Calculated properties

8H-ZnS, +1% strain applied along the [0001] axis
functional: r2SCAN
lattice constant a: 3.799 Å
lattice constant c: 25.15 Å
calculated density: 4.117 g cm⁻³
mean NN distance: 2.335 Å
smallest first-neighbour distance of zinc: 2.335 Å
distance from zinc to the furthest atom in its first coordination sphere: 2.345 Å
measured: unstrained ZnS (8H, P63mc): a = 3.82, c = 24.96 Å; unstrained ZnS (hexagonal, P63mc): density = 4.09 g/cm³